Computed values

compound; case; method; remark; result
β-Si3N4(0001) with 6.0 OH and 6.0 NH per nm²; etch step (*N)2(*NH)Si(OH) + H2O(g) + H2O(g) → (*N)(*NH)Si(OH)2 + *NH + H2O(g) (H2O breaking the Si-N back bond (to *N), with a second H2O as the proton's relay), 1.50 nm² cell; rev-vdW-DF2//r2SCAN+rVV10; "not checked against measurements; the surface is metastable, as it has a lower form"; "pre-reaction coadsorption energy of the two molecules (negative values indicate binding) -1.14 eV; relative energy of the separated products (separated reactants = 0) 0.65 eV; reaction energy from separated reactants to separated products at the most favorable site found 0.07 eV; ΔE_rxn from isolated reactants to adsorbed products (before desorption) 0.22 eV"
silanol-terminated alpha-cristobalite SiO₂ (101) surface, 4.9 OH nm⁻², all single silanols; "etch step (*NH)3SiF + HF(g) + HF(g) → (*NH)2SiF2 + *NH2 + HF(g) (HF breaking the Si-N back bond, with a second HF as the proton's relay; NH in place of three of the site's O neighbours), 1.63 nm² cell"; rev-vdW-DF2//r2SCAN+rVV10; "not checked against measurements; a proton is already shared or passed in the adsorbed state"; ΔE_co-ads of the two molecules prior to reaction (negative means binding) -1.11 eV